Computed values

beta-trisilicon tetranitride, V_{Si}, charge -3, spin 1/2, about Cs symmetry, nucleus: N with 2 Si at 1.62 Å, 3.04 Å from the atom with the most spin, mean of 2 alike
functional: r2SCAN on HSE06 geometries
C_Q(¹⁴N): 0.85 MHz
local spin population from Voronoi analysis: 0.029 electrons

w-aluminium nitride, B_{Al}-V_{Al}, charge -2, spin 1/2, about C1 symmetry, nucleus: N with 4 Al at 1.88 to 1.90 Å, 2.91 Å from the atom with the most spin
functional: r2SCAN on HSE06 geometries
C_Q(¹⁴N): -0.07 MHz
local spin population from Voronoi analysis: 0.024 electrons